DFT results

Crystal	Symmetry	Case	Functional	Remark	Result
CrFe4	C2/m	(100) surface, 11.4 Å film	DFT (PBE)	doubtful	net spin moment 1.74 μB/atom
AlP	R-3m, rhombohedral	(0001) facet, 13.2 Å film	HSE06 hybrid DFT	-	E_vac − EF 4.48 eV